Relaxed structures from a DFT study of Ge on La's site next to Hf on La's site in La2O3 (P-3m1)

They can include metastable forms and reference structures, such as a clean host or a free molecule. Learned potentials proposed many of the starting structures, and made any amorphous part.

A periodic cell (GeHfLa46O72, charge +2), relaxed in HSE06:
120
Lattice="0 13.5758 0 11.757 -6.7879 0 0 -6.7879 -12.2783" pbc="T T T"
O 0.037 -4.406 -11.47
O 3.882 -4.405 -11.47
O 0.37 2.035 -11.509
O 3.549 2.035 -11.509
O 9.917 -7.918 -11.396
O 5.759 -1.131 -11.395
O 1.959 -0.737 -11.422
O 5.838 -7.927 -11.342
O 7.833 -4.505 -11.327
O 9.837 -1.139 -11.342
O 7.843 2.283 -11.326
O 1.96 5.558 -11.348
La 1.959 -5.696 -10.755
La 5.831 -5.619 -10.764
La 9.845 1.17 -10.764
La 0.001 4.388 -10.8
La 3.917 4.388 -10.799
La 7.891 -8.999 -10.749
La 9.857 -5.631 -10.736
La 7.785 -2.211 -10.749
La 5.818 1.157 -10.736
La 0.05 -2.242 -10.647
La 3.869 -2.243 -10.646
Hf 1.959 1.194 -10.419
O 9.934 -10.102 -9.283
O 7.952 -6.801 -9.254
O 9.992 -3.51 -9.306
O 5.742 -3.315 -9.282
O 1.959 -3.234 -9.297
O 7.724 -0.014 -9.253
O 0.397 0.218 -9.275
O 3.521 0.218 -9.275
O 1.959 2.948 -9.3
O 5.683 3.277 -9.305
O 3.847 -6.671 -9.222
O 0.072 6.905 -9.223
La 9.716 -7.982 -7.681
La 7.915 -4.595 -7.722
La 3.939 -4.5 -7.676
La 5.959 -1.195 -7.681
La 9.856 -1.135 -7.738
La 7.76 2.193 -7.723
La 11.737 2.289 -7.676
La 5.819 5.652 -7.738
La 1.959 5.796 -7.654
La 1.959 -1.076 -7.602
La 0.033 2.26 -7.619
La 3.885 2.26 -7.619
O 9.846 -5.728 -7.061
O 5.917 -5.648 -7.128
O 7.893 -2.32 -7.148
O 5.83 1.059 -7.061
O 9.758 1.141 -7.129
O 7.782 4.468 -7.148
O 0.071 4.561 -7.079
O 3.847 4.561 -7.079
O 11.732 -9.003 -7.047
O 3.944 -2.216 -7.047
O 1.959 7.987 -7.001
O 1.959 1.138 -6.859
O 9.796 -1.17 -5.369
O 5.879 5.617 -5.369
O 9.727 -7.962 -5.264
O 7.947 -4.522 -5.287
O 5.948 -1.175 -5.264
O 7.729 2.266 -5.287
O 3.922 -4.512 -5.25
O 11.698 -4.488 -5.196
O 1.959 -1.22 -5.153
O 3.977 2.3 -5.195
O 11.754 2.276 -5.25
O 1.959 5.715 -5.171
La 11.711 -9.061 -4.585
La 5.93 -5.668 -4.629
La 9.826 -5.709 -4.587
La 3.964 -2.273 -4.585
La 7.893 -2.29 -4.608
La 5.849 1.079 -4.588
La 9.746 1.121 -4.629
La 7.783 4.499 -4.608
La 11.752 -2.22 -4.542
La 1.959 1.125 -4.519
La 3.923 4.568 -4.542
La 1.959 7.949 -4.522
O 11.281 0.103 -3.172
O 4.393 6.89 -3.173
O 11.703 -6.827 -3.055
O 5.946 -3.415 -3.066
O 3.972 -0.039 -3.054
O 1.959 3.057 -3.11
O 9.729 3.373 -3.067
O 9.901 -3.245 -2.956
O 7.879 -0.012 -3.033
O 5.773 3.542 -2.954
O 7.795 6.775 -3.034
O 1.96 10.056 -2.972
O 1.959 7.307 -1.656
La 9.829 -1.062 -1.591
La 0.075 2.297 -1.593
La 3.844 2.297 -1.593
La 5.846 5.725 -1.591
La 0.015 8.917 -1.631
La 3.903 8.917 -1.631
La 7.842 -4.488 -1.513
La 1.96 -1.228 -1.543
La 5.881 -1.132 -1.535
La 7.833 2.299 -1.513
La 9.795 5.655 -1.535
O 0.464 4.782 -0.994
O 3.455 4.781 -0.994
O 9.826 -5.634 -0.891
O 3.942 -2.369 -0.892
O 1.959 1.032 -0.878
O 5.849 1.154 -0.891
O 11.734 4.419 -0.892
Ge 1.959 5.73 -0.911
O 7.859 -2.224 -0.844
O 9.792 1.207 -0.796
O 7.816 4.564 -0.844
O 5.883 7.994 -0.796

A periodic cell (GeHfLa46O72, charge +2), relaxed in DD-r2SCAN (22.5% exact exchange):
120
Lattice="0 13.59 0 11.7693 -6.795 0 0 -6.795 -12.2225" pbc="T T T"
O 0.034 -4.403 -11.402
O 3.889 -4.403 -11.402
O 1.961 -0.729 -11.367
O 0.377 2.033 -11.443
O 3.546 2.033 -11.443
O 5.845 -7.939 -11.279
O 9.929 -7.929 -11.324
O 7.848 -4.515 -11.263
O 5.763 -1.134 -11.323
O 9.848 -1.144 -11.279
O 7.844 2.28 -11.263
O 1.961 5.572 -11.285
La 7.893 -9.016 -10.68
La 1.961 -5.695 -10.693
La 5.843 -5.628 -10.695
La 9.872 -5.638 -10.67
La 7.799 -2.221 -10.68
La 5.82 1.157 -10.67
La 9.849 1.167 -10.695
La 0.005 4.402 -10.73
La 3.918 4.402 -10.73
La 0.052 -2.237 -10.583
La 3.871 -2.237 -10.583
Hf 1.961 1.196 -10.37
O 9.925 -10.124 -9.225
O 7.945 -6.808 -9.206
O 3.858 -6.698 -9.184
O 9.985 -3.502 -9.249
O 1.961 -3.251 -9.239
O 5.767 -3.329 -9.225
O 7.747 -0.013 -9.206
O 0.396 0.214 -9.226
O 3.527 0.214 -9.226
O 1.961 2.95 -9.249
O 5.707 3.293 -9.249
O 0.065 6.892 -9.184
La 7.914 -4.593 -7.689
La 9.865 -1.141 -7.702
La 7.778 2.202 -7.689
La 5.827 5.654 -7.702
La 9.729 -7.987 -7.639
La 3.938 -4.505 -7.636
La 5.963 -1.192 -7.639
La 1.961 -1.077 -7.556
La 0.032 2.261 -7.572
La 3.89 2.261 -7.572
La 11.754 2.29 -7.636
La 1.961 5.79 -7.624
O 5.918 -5.656 -7.092
O 7.896 -2.317 -7.105
O 9.774 1.139 -7.092
O 7.796 4.478 -7.105
O 11.744 -9.014 -7.012
O 9.851 -5.732 -7.026
O 3.948 -2.219 -7.012
O 5.841 1.063 -7.026
O 0.072 4.559 -7.042
O 3.851 4.559 -7.042
O 1.961 7.985 -6.973
O 1.961 1.139 -6.815
O 7.949 -4.525 -5.25
O 9.807 -1.175 -5.332
O 7.743 2.27 -5.25
O 5.885 5.62 -5.332
O 9.741 -7.968 -5.221
O 3.92 -4.518 -5.214
O 11.709 -4.498 -5.153
O 5.951 -1.173 -5.221
O 3.984 2.297 -5.153
O 0.002 9.072 -5.214
O 1.961 -1.22 -5.112
O 1.961 5.718 -5.15
La 5.933 -5.676 -4.601
La 7.903 -2.289 -4.574
La 9.759 1.119 -4.601
La 7.789 4.506 -4.574
La 11.726 -9.074 -4.545
La 9.831 -5.71 -4.547
La 3.966 -2.279 -4.545
La 1.961 1.126 -4.478
La 5.861 1.085 -4.547
La 0.006 4.573 -4.501
La 3.917 4.573 -4.501
La 1.961 7.942 -4.48
O 11.314 0.093 -3.158
O 4.378 6.888 -3.158
O 1.961 3.094 -3.103
O 11.725 -6.831 -3.02
O 5.938 -3.424 -3.037
O 3.967 -0.036 -3.02
O 7.893 -0.01 -3.01
O 9.754 3.371 -3.037
O 7.799 6.785 -3.01
O 1.961 10.075 -2.95
O 9.904 -3.263 -2.93
O 5.788 3.532 -2.929
La 9.843 -1.067 -1.572
La 0.069 2.303 -1.578
La 3.854 2.303 -1.578
La 5.849 5.728 -1.572
O 1.961 7.307 -1.645
La 0.017 8.929 -1.618
La 3.905 8.929 -1.618
La 7.849 -4.497 -1.503
La 1.961 -1.222 -1.535
La 5.885 -1.137 -1.521
La 7.843 2.298 -1.503
La 9.807 5.658 -1.521
O 0.472 4.796 -0.983
O 3.45 4.795 -0.983
O 9.836 -5.641 -0.881
O 3.944 -2.371 -0.878
O 1.961 1.046 -0.87
O 5.856 1.154 -0.881
O 11.748 4.423 -0.878
Ge 1.961 5.74 -0.902
O 7.87 -2.228 -0.834
O 9.809 1.201 -0.784
O 7.822 4.567 -0.834
O 5.883 7.996 -0.784

A periodic cell (GeHfLa46O72, charge +2), relaxed in r2SCAN:
120
Lattice="0 13.632 0 11.8057 -6.816 0 0 -6.816 -12.2535" pbc="T T T"
O 0.379 2.04 -11.475
O 3.556 2.04 -11.475
O 0.034 -4.418 -11.431
O 3.901 -4.418 -11.431
O 1.967 -0.728 -11.396
O 5.862 -7.962 -11.306
O 9.959 -7.953 -11.349
O 7.873 -4.529 -11.291
O 5.782 -1.137 -11.349
O 9.879 -1.146 -11.306
O 7.868 2.287 -11.291
O 1.967 5.589 -11.315
La 0.005 4.415 -10.756
La 3.93 4.415 -10.756
La 7.917 -9.044 -10.703
La 1.967 -5.712 -10.719
La 9.904 -5.655 -10.695
La 5.861 -5.644 -10.719
La 7.824 -2.228 -10.703
La 5.837 1.161 -10.695
La 9.88 1.172 -10.719
La 0.054 -2.244 -10.61
La 3.881 -2.244 -10.61
Hf 1.967 1.203 -10.395
O 10.02 -3.515 -9.275
O 1.967 -3.258 -9.268
O 1.967 2.961 -9.271
O 5.721 3.301 -9.275
O 9.957 -10.158 -9.249
O 7.969 -6.828 -9.227
O 3.867 -6.716 -9.205
O 5.783 -3.342 -9.249
O 7.772 -0.012 -9.227
O 0.398 0.217 -9.247
O 3.537 0.217 -9.247
O 0.067 6.916 -9.205
La 9.76 -8.011 -7.662
La 7.938 -4.609 -7.711
La 3.951 -4.52 -7.658
La 5.98 -1.195 -7.662
La 9.896 -1.144 -7.723
La 7.802 2.207 -7.711
La 11.79 2.296 -7.658
La 5.844 5.672 -7.723
La 1.967 -1.078 -7.579
La 0.033 2.268 -7.592
La 3.902 2.268 -7.592
La 1.967 5.809 -7.645
O 5.936 -5.674 -7.11
O 7.921 -2.326 -7.126
O 9.805 1.142 -7.11
O 7.82 4.491 -7.126
O 0.072 4.574 -7.057
O 3.863 4.574 -7.057
O 11.781 -9.042 -7.029
O 9.882 -5.75 -7.043
O 3.959 -2.226 -7.029
O 5.858 1.066 -7.043
O 1.967 8.012 -6.99
O 1.967 1.144 -6.829
O 7.974 -4.54 -5.265
O 9.837 -1.18 -5.347
O 7.767 2.276 -5.265
O 5.904 5.636 -5.347
O 9.771 -7.994 -5.236
O 3.933 -4.532 -5.225
O 11.744 -4.51 -5.163
O 5.97 -1.178 -5.236
O 3.997 2.306 -5.163
O 1.967 5.737 -5.16
O 0.002 9.1 -5.225
O 1.967 -1.224 -5.125
La 11.762 -9.101 -4.555
La 5.952 -5.694 -4.61
La 9.862 -5.729 -4.557
La 3.979 -2.285 -4.555
La 7.927 -2.298 -4.584
La 5.879 1.087 -4.557
La 9.788 1.122 -4.61
La 7.813 4.518 -4.584
La 1.967 1.13 -4.485
La 0.006 4.588 -4.508
La 3.929 4.588 -4.508
La 1.967 7.969 -4.491
O 11.343 0.089 -3.166
O 4.398 6.905 -3.166
O 1.967 3.105 -3.112
O 11.759 -6.854 -3.029
O 5.96 -3.435 -3.044
O 3.982 -0.038 -3.029
O 7.918 -0.011 -3.017
O 9.781 3.381 -3.044
O 7.823 6.805 -3.017
O 1.967 10.109 -2.956
O 9.93 -3.273 -2.937
O 5.811 3.543 -2.937
O 1.967 7.335 -1.665
La 9.871 -1.071 -1.577
La 0.068 2.309 -1.583
La 3.867 2.309 -1.583
La 5.87 5.745 -1.577
La 0.016 8.959 -1.623
La 3.919 8.959 -1.623
La 7.873 -4.51 -1.508
La 1.967 -1.227 -1.541
La 5.904 -1.14 -1.526
La 7.868 2.306 -1.508
La 9.836 5.676 -1.526
O 0.466 4.805 -0.991
O 3.469 4.805 -0.991
O 9.867 -5.658 -0.882
O 3.957 -2.378 -0.881
O 1.967 1.05 -0.875
O 5.874 1.158 -0.882
O 11.784 4.438 -0.881
Ge 1.967 5.757 -0.913
O 7.893 -2.235 -0.833
O 9.84 1.205 -0.786
O 7.848 4.582 -0.833
O 5.901 8.021 -0.786
